Computed values

The point defect Fe_{Hf} in 1T-HfTe2 (P-3m1, no. 164) (1 of 9 replaced) was studied in PET-OMat-S (machine-learned potential) (remark: doubtful: it includes the strain energy of another functional's geometry), where its substitution energy equals 3.11 eV.
The point defect Mg_{In} in ordered AuIn0.5Al1.5 (P-4m2, no. 115) (1 of 4 replaced) was studied in PET-MAD-S 1.6 (machine-learned potential), where its substitution energy equals -0.46 eV.
The point defect Te_{S} (next to 1 Ag and 3 In) in AgInS2 (Pmn21, no. 31) (1 of 16 replaced) was studied in HSE06 (remark: doubtful: it includes the strain energy of another functional's geometry), where its substitution energy equals 0.45 eV.
Within r²SCAN, the point defect Ga_{Co} in V2Mn3CoSi2 (R3m, no. 160) (1 of 4 replaced) is found to have a substitution energy of 2.09 eV.
Within SevenNet-l3i5 (machine-learned potential), the point defect Te_{Sb} (site 3 of 3) in Ga7AsSb6 (Imm2, no. 44) (1 of 12 replaced) is found to have a substitution energy of -0.16 eV.
Within PBEsol, the point defect Ni_{Pd} (4-fold site) in Y2Pd3RhGe4 (C222, no. 21) (1 of 9 replaced) (remark: doubtful: it relaxed to a cell whose proportions differ from the given one's by over 8%) is found to have a substitution energy of 0.39 eV.
Within PBEsol, the point defect In_{Hg} in HgF2 (Fm-3m, no. 225) (1 of 16 replaced) is found to have a substitution energy of -3.97 eV.
Within HSE06, Ca substituting for Sr in Sr2Cu3InSn4 (C222) (1 in 6) is found to have a substitution energy of 0.27 eV.